Calculated properties

At the PBEsol on rescaled r²SCAN geometries level, an unsupported (100) film with a thickness of 0.55 nm, made of IrSi [Pnma] (6 atomic layers, both faces Si-terminated and cut 1.00 Å above the next Ir layer) (remark: this method missed its lab check on elements' work functions) shows a work function of 5.20 eV.

At the r²SCAN+rVV10 level, the (2×2) phase of oxygen on Ru(0001) (0.25 monolayer, threefold hcp sites) after fluorine adsorption to a coverage of 7.9 atoms nm⁻² (1.01 nm² cell) (remark: this method missed its lab check on level shifts) shows a work function of 7.36 eV and a change in work function from the unmodified surface of 2.07 eV.

According to rev-vdW-DF2, CH3O(ads) on Rh(111) (1.01 nm² cell) has a work function (5.0 per nm²) of 3.74 eV, a mean Bader charge per adsorbate (5.0 per nm²) of -0.45 e, a work function (6.0 per nm²) of 3.84 eV, a mean Bader charge per adsorbate (6.0 per nm²) of -0.44 e, a work function (7.0 per nm²) of 3.94 eV and a mean Bader charge per adsorbate (7.0 per nm²) of -0.44 e.

According to rev-vdW-DF2, an adlayer of atomic Al on Al-terminated RuAl(100) (1.07 nm² cell) has a work function (0.9 per nm²) of 3.91 eV, a mean Bader charge per adsorbate (0.9 per nm²) of -0.22 e, a work function (13.0 per nm²) of 4.33 eV and a mean Bader charge per adsorbate (13.0 per nm²) of 0.00 e.

According to r²SCAN+rVV10, single In atom on unsupported graphene with a six-carbon hole (one ring) functionalized with F, one per rim atom on all 6 rim atoms (where it lands, in a periodic sheet of 72 atoms) has a work function (on the atom's side) of 3.21 eV.

At the r2SCAN meta-GGA level, a free-standing 1.46 nm diameter [110] nanowire of NiAl [Pm-3m] (58 atoms per repeat, as Al29Ni29) (remark: this method missed its lab check on elements' work functions) shows a work function of 4.38 eV.

At the r2SCAN meta-GGA level, a freestanding NW (wire axis ∥ [110], D = 0.6 nm) of TaAs [I41md] (8 atoms per repeat, as Ta4As4) (remark: this method missed its lab check on elements' work functions; partly reconstructed from the ideal cut) shows a work function of 4.39 eV.

According to r²SCAN+rVV10, a coherently strained Re film on a WS2 monolayer (1 monolayer) has a work function of 5.14 eV, a shortest distance from the first layer to substrate S of 2.29 Å, a Bader charge per atom of the first layer of 0.40 e, a magnitude of the top layer's Hirshfeld spin moment per atom of 0.00 μB and a top layer's d-band centre relative to the Fermi level of -1.13 eV.

At the rev-vdW-DF2 level, CH3O(ads) on Mo(110) (1.12 nm² cell) shows a work function (7.1 per nm²) of 2.38 eV, a mean Bader charge per adsorbate (7.1 per nm²) of -0.67 e, a work function (8.9 per nm²) of 2.28 eV, a mean Bader charge per adsorbate (8.9 per nm²) of -0.65 e, a work function (10.7 per nm²) of 2.17 eV and a mean Bader charge per adsorbate (10.7 per nm²) of -0.64 e.

At the rev-vdW-DF2 level, an adlayer of NO on Ni/Si-terminated NiSi(010) (axes b < a < c) (1.16 nm² cell) (remark: the surface itself rearranges; at best metastable in rev-vdW-DF2; a forced packing, past saturation) shows a work function (14.7 per nm²) of 6.31 eV and a mean Bader charge per adsorbate (14.7 per nm²) of -0.76 e.

At the RPBE on rescaled r²SCAN geometries level, an unsupported (100) film with a thickness of 0.41 nm, made of Au [Fm-3m] (2 atomic layers) (remark: this method missed its lab check on elements' work functions) shows a work function of 5.13 eV.

At the r²SCAN+rVV10 level, a coherent epitaxial Cu film on Al(111) (3 monolayers) shows a work function of 4.46 eV, a shortest distance from the first layer to substrate Al of 2.54 Å, a magnitude of the top layer's Hirshfeld spin moment per atom of 0.00 μB and a top layer's d-band centre relative to the Fermi level of -2.26 eV.

At the rev-vdW-DF2 level, atomic oxygen adsorbed as a layer on Al-terminated Al3Ta(110) (1.4 nm² cell) (remark: the surface itself rearranges; at best metastable in rev-vdW-DF2; may be far too high, as forms that rebuild the surface were set aside) shows a work function (22.2 per nm²) of 6.31 eV.

According to r²SCAN+rVV10, Pt(111) slab, initially bare, with Br surface coverage of 5.0 atoms per square nanometre (0.80 nm² cell) (remark: r2SCAN+rVV10's magnetism here may be an artefact; this method missed its lab check on level shifts) has a work function of 5.23 eV and a change in work function from the unmodified surface of -0.56 eV.

At the rev-vdW-DF2 level, an adlayer of atomic Co on Co/Si-terminated CoSi2(110) (1.21 nm² cell) (remark: the surface itself rearranges; lies above a mixture of thinner and denser layers in rev-vdW-DF2) shows a work function (9.9 per nm²) of 4.63 eV, a mean Bader charge per adsorbate (9.9 per nm²) of -0.25 e, a work function (14.8 per nm²) of 4.80 eV and a mean Bader charge per adsorbate (14.8 per nm²) of -0.17 e.

According to r2SCAN meta-GGA, a freestanding NW (wire axis ∥ [111], D = 1.27 nm) of Cu [Fm-3m] (69 atoms per repeat) (remark: this method missed its lab check on elements' work functions) has a work function of 4.31 eV.

According to r²SCAN+rVV10, an iridium film strained to the in-plane lattice constant of bare MgO(100) (2 monolayers) has a work function of 5.07 eV, a shortest distance from the first layer to substrate O of 2.33 Å, a Bader charge per atom of the first layer of -0.14 e, a magnitude of the top layer's Hirshfeld spin moment per atom of 1.25 μB and a top layer's d-band centre relative to the Fermi level of -2.22 eV.

At the rev-vdW-DF2 level, an adsorbed SiH layer on the Si-terminated (021) surface of C49-phase TiSi2 (lattice constants a < c < b) (1.36 nm² cell) shows a work function (11.8 per nm²) of 4.34 eV, a mean Bader charge per adsorbate (11.8 per nm²) of -0.09 e, a work function (12.5 per nm²) of 4.43 eV and a mean Bader charge per adsorbate (12.5 per nm²) of -0.08 e.

At the rev-vdW-DF2 level, an adlayer of atomic P on Si-terminated MnP-type RhSi(011) (axes b < a < c) (1.58 nm² cell) shows a work function (0.6 per nm²) of 4.89 eV, a mean Bader charge per adsorbate (0.6 per nm²) of -0.65 e, a work function (2.5 per nm²) of 5.01 eV, a mean Bader charge per adsorbate (2.5 per nm²) of -0.64 e, a work function (7.6 per nm²) of 5.14 eV and a mean Bader charge per adsorbate (7.6 per nm²) of -0.15 e.

At the rev-vdW-DF2 level, atomic boron adsorbed as a layer on Ir(111) (1.03 nm² cell) (remark: the surface itself rearranges) shows a work function (21.3 per nm²) of 5.32 eV and a mean Bader charge per adsorbate (21.3 per nm²) of 0.10 e.

At the rev-vdW-DF2 level, an adlayer of atomic C on Si-terminated HfSi(210) (axes b < c < a) (1.07 nm² cell) (remark: the surface itself rearranges) shows a work function (7.5 per nm²) of 4.66 eV, a mean Bader charge per adsorbate (7.5 per nm²) of -2.17 e, a work function (8.4 per nm²) of 4.84 eV, a mean Bader charge per adsorbate (8.4 per nm²) of -2.18 e, a work function (11.2 per nm²) of 5.27 eV and a mean Bader charge per adsorbate (11.2 per nm²) of -2.11 e.

According to r²SCAN+rVV10, one Sc atom on free-standing graphene with a six-atom hole (one ring) whose 6 rim atoms are replaced by N (where it lands, in a periodic sheet of 66 atoms) has a work function (on the atom's side) of 3.95 eV.

According to RPBE on rescaled r²SCAN geometries, an unsupported (100) film with a thickness of 0.61 nm, made of ScAl3 [Pm-3m] (3 atomic layers, both faces Al-terminated, with 6 H atoms/nm² adsorbed in an ordered layer on the top face) (remark: this method missed its lab check on elements' work functions) has a work function (mean of the top and bottom faces) of 4.12 eV.

According to rev-vdW-DF2, (CH3)3CN-covered Si-terminated Mo5Si3(110) (1.68 nm² cell) (remark: at best metastable in rev-vdW-DF2; a forced packing, past saturation; may be far too high, as forms that rebuild the surface were set aside) has a work function (6.0 per nm²) of 4.08 eV and a mean Bader charge per adsorbate (6.0 per nm²) of -1.14 e.

At the r²SCAN+rVV10 level, an inhibitor layer of acetylacetone (enol) (bound by Hacac + OH* → C5H7O2* + H2O) on disordered RuO2 layer on Ru(0001), with 3.8 OH per nm² (a model of ruthenium's native oxide) (1.57 nm² cell, 0.6 molecules per nm²) (remark: one patch of a glass that a learned potential made; sensitive to the site) shows a work function of 4.72 eV.

At the r²SCAN+rVV10 level, pseudomorphic Rh on bare TaC(100) (2 monolayers) shows a work function of 4.43 eV, a shortest distance from the first layer to substrate C of 1.99 Å, a Bader charge per atom of the first layer of -0.14 e, a magnitude of the top layer's Hirshfeld spin moment per atom of 1.57 μB and a top layer's d-band centre relative to the Fermi level of -1.77 eV.

At the r²SCAN+rVV10 level, a coherent epitaxial Ru film on Re(0001) (3 monolayers) shows a work function of 5.08 eV, a shortest distance from the first layer to substrate Re of 2.67 Å, a Bader charge per atom of the first layer of -0.10 e, a magnitude of the top layer's Hirshfeld spin moment per atom of 0.00 μB and a top layer's d-band centre relative to the Fermi level of -1.56 eV.

At the rev-vdW-DF2//r²SCAN+rVV10 level, initially bare Al(111), after adsorbing 14.5 N per nm² (0.83 nm² cell) (remark: a rebuilt layer, which a real surface needn't reach; r2SCAN+rVV10 missed its lab check on level shifts) shows a work function of 3.96 eV and a change in work function from the unmodified surface of -0.28 eV.

At the rev-vdW-DF2 level, N(CH3)2-covered Si-terminated Mo3Si(110) (1.35 nm² cell) shows a work function (0.7 per nm²) of 4.25 eV, a mean Bader charge per adsorbate (0.7 per nm²) of -0.68 e, a work function (1.5 per nm²) of 3.91 eV, a mean Bader charge per adsorbate (1.5 per nm²) of -0.70 e, a work function (2.2 per nm²) of 3.63 eV and a mean Bader charge per adsorbate (2.2 per nm²) of -0.71 e.

According to r²SCAN+rVV10, pseudomorphic Cu on bare TiC(100) (2 monolayers) has a work function of 4.44 eV, a shortest distance from the first layer to substrate C of 1.94 Å, a Bader charge per atom of the first layer of 0.04 e, a magnitude of the top layer's Hirshfeld spin moment per atom of 0.00 μB and a top layer's d-band centre relative to the Fermi level of -1.98 eV.

At the rev-vdW-DF2 level, iodine adatom layer on the HfN(100) surface exposing both hafnium and nitrogen (1.03 nm² cell) (remark: the program warned about an electronic state) shows a work function (3.9 per nm²) of 4.95 eV, a mean Bader charge per adsorbate (3.9 per nm²) of -0.58 e, a work function (4.9 per nm²) of 5.22 eV, a mean Bader charge per adsorbate (4.9 per nm²) of -0.52 e, a work function (5.8 per nm²) of 5.09 eV and a mean Bader charge per adsorbate (5.8 per nm²) of -0.51 e.

At the rev-vdW-DF2 level, an adlayer of NH on Ru/Si-terminated CsCl-type RuSi(110) (0.97 nm² cell) (remark: the surface itself rearranges) shows a work function (10.3 per nm²) of 3.19 eV, a mean Bader charge per adsorbate (10.3 per nm²) of -1.26 e, a work function (12.3 per nm²) of 2.54 eV, a mean Bader charge per adsorbate (12.3 per nm²) of -1.29 e, a work function (14.4 per nm²) of 2.91 eV and a mean Bader charge per adsorbate (14.4 per nm²) of -1.27 e.